According to DFT-r2SCAN, Si on Ga's site next to a vacancy of In in InGaZnO4 (space group P2/m) (Ga and Zn ordered in rows, charge -2, on the In site with 6 O at 2.15 to 2.21 Å, atom: O with 1 Si at 1.65 Å and 2 Zn at 2.04 to 2.05 Å, 1.7 Å from the defect) has a Bader charge of O (ground state) of -1.50 e and a change in the Bader charge of O (from the perfect crystal) of -0.20 e.
At the r2SCAN on r2SCAN+rVV10 geometries level, a surface O atom (bonded to H and Si, and to Hf of the adsorbate; level with the adsorbate-free surface's top heavy atom) beside the adsorbed product of the step O-Hf(NEtMe)3* + NH3 → O-Hf(NH2)(NEtMe)2* + HNEtMe (earlier: Hf(NEtMe)4 binds at O-H and loses NEtMe as HNEtMe) on OH-terminated α-cristobalite SiO2(101) bearing 4.9 single Si–OH groups per square nanometer (surface concentration Γ = 0.61 nm⁻²) (remark: the product may have lower forms) shows a Bader charge of O (ground state) of -1.48 e and a Bader charge of O (with the core hole, counting its charge) of -0.90 e.
According to DFT-r2SCAN, an O atom (bonded to 2 Hf at 1.95 to 1.96 Å with an angle of 141°; 4.5 Å into the amorphous HfO2 from the electrode's outer plane) in a stack of TiN(001)/a-HfO2/TiN(001) stack with 5.2 extra O atoms per nm² (remark: one small model of the interface; the stack has a lower, rebuilt form) has a Bader charge of O (ground state) of -1.28 e and a gain of electrons on the atom with a core hole (in the bands within about 1 eV of the Fermi level) of 0.00.
At the DFT-r2SCAN level, an O atom (bonded to 2 Hf at 2.02 to 2.07 Å and 1 Zr at 2.14 Å; 3.5 Å into the orthorhombic Hf0.5Zr0.5O2 from the electrode's outer plane that the polarization points away from) in a stack of o-phase Hf0.5Zr0.5O2 MIM stack with TiN(111) as both electrodes (remark: one small model of the interface; the stack's own moments are left out) shows a Bader charge of O (ground state) of -1.35 e and a gain of electrons on the atom with a core hole (in the bands within about 1 eV of the Fermi level) of 0.00.
At the r2SCAN on r2SCAN+rVV10 geometries level, an O atom (in C6H15O3Si; bonded to C and Si; one of 2 alike) of reacted Si(OEt)4 (split into C6H15O3Si (on Si) and C2H5O (on Si)) on adsorbate-free Si(100) with buckled Si-Si dimers in a p(2×2) arrangement (surface concentration Γ = 0.85 nm⁻²) (remark: other products may be lower) shows a Bader charge of O (ground state) of -1.40 e, a Bader charge of O (with the core hole, counting its charge) of -0.80 e and an adsorbate's gain of Bader electrons with the core hole (which overstates the charge transfer) of 0.25.
According to DFT-r2SCAN, a nearest-neighbor O_{i}–O_{C} pair in 4H-SiC (4H polytype, charge 0, on the C site with 4 Si at 1.89 Å, atom: O with 2 Si at 1.62 Å, part of the defect, the higher in binding energy of 2 such) has a Bader charge of O (ground state) of -1.65 e.
According to r2SCAN on r2SCAN+rVV10 geometries, a surface O atom (bonded to 2 Al, and to Al of the adsorbate; accepting an H bond from O; level with the adsorbate-free surface's top heavy atom; one of 2 alike) beside the adsorbed product of the step O-H* + O-AlEt2* → (O)2AlEt* + C2H6 (earlier: AlEt3 monomer binds at O-H and loses Et as C2H6) on (0001)-oriented α-Al2O3 with its surface hydroxylated to 15.3 bridging OH per nm² (surface concentration Γ = 0.73 nm⁻²) (remark: the product may have lower forms) has a Bader charge of O (ground state) of -1.65 e, a Bader charge of O (with the core hole, counting its charge) of -0.93 e and a range of the initial-state O 1s shifts over the like atoms (highest less lowest) of 0.08 eV.
At the DFT-r2SCAN level, a Bi_{Zn} center in B4 ZnO (charge +1, atom: O with 3 Zn at 1.99 to 2.01 Å and 1 Bi at 2.21 Å, 2.2 Å from the defect) shows a Bader charge of O (ground state) of -1.25 e and a change in the Bader charge of O (from the perfect crystal) of 0.02 e.
According to r2SCAN on r2SCAN+rVV10 geometries, an O atom (bonded to 3 Cu of the surface) of the adsorbed product of the step RuO4 → RuO3* + O* on bare Cu(111) slab (surface concentration Γ = 1.14 nm⁻²) (remark: the product may have lower forms) has a Bader charge of O (ground state) of -0.96 e, a Bader charge of O (with the core hole, counting its charge) of -0.72 e and an adsorbate's gain of Bader electrons with the core hole (which overstates the charge transfer) of 0.79.
At the DFT-r2SCAN level, an O atom (bonded to 1 Al at 1.82 Å, 1 W at 2.13 Å and 1 Zr at 2.18 Å; bonded to the added Al; 2.0 Å into the orthorhombic Hf0.5Zr0.5O2 from the electrode's outer plane that the polarization points towards) at Al on Zr's site (3.1 Å into the orthorhombic Hf0.5Zr0.5O2 from the electrode's outer plane that the polarization points towards) in a stack of W(001)/orthorhombic Hf0.5Zr0.5O2/W(001) stack with 6.0 extra O atoms per nm² (remark: one small model of the interface; the stack has a lower, rebuilt form) shows a Bader charge of O (ground state) of -1.43 e and a gain of electrons on the atom with a core hole (in the bands within about 1 eV of the Fermi level) of -0.02.
At the r2SCAN on r2SCAN+rVV10 geometries level, an O atom (bonded to C and Al) of gaseous isopropoxodimethylaluminium (AlMe2(OiPr)) (isolated gas-phase molecule) shows a Bader charge of O (ground state) of -1.39 e and a Bader charge of O (with the core hole, counting its charge) of -0.77 e.
According to DFT-r2SCAN, an O atom (bonded to 3 Al at 1.76 to 1.89 Å; 3.7 Å into the amorphous Al2O3 from the electrode's outer plane) in a stack of a-Al2O3 between ruthenium (0001) contacts (remark: one small model of the interface; the stack has a lower, rebuilt form) has a Bader charge of O (ground state) of -1.74 e and a gain of electrons on the atom with a core hole (in the bands within about 1 eV of the Fermi level) of 0.00.